As measured, Mn2SiO4 (Pnma) has a formation enthalpy of -1730.5 kJ/mol (298 K).
Task: estimate the r2SCAN+U result for Mn2SiO4 in Pnma.
Answer: energy of formation -2.53 eV/atom

Task: estimate the r2SCANh result for CaCu2O3 in C2/c.
Answer: energy of formation -1.58 eV/atom

Task: estimate the DFT-r2SCAN result for EuCo2C2 in I4/mmm.
Answer: energy of formation -0.08 eV/atom

Task: estimate the DFT-r2SCAN result for Co5Ni in P-62m.
Answer: energy of formation 0.01 eV/atom

Q: What does r2SCAN+U give for Co3F10 in P21?
A: The energy of formation is -1.94 eV/atom.

Q: What does r2SCAN+rVV10 give for AlAs3V2 in P63mc?
A: The energy of formation is -0.39 eV/atom.

Task: estimate the r2SCAN+U result for Au5VO4 in P-1.
Answer: energy of formation -0.82 eV/atom

Task: estimate the r2SCAN+rVV10 result for CO4Si in P2/c.
Answer: energy of formation -2.19 eV/atom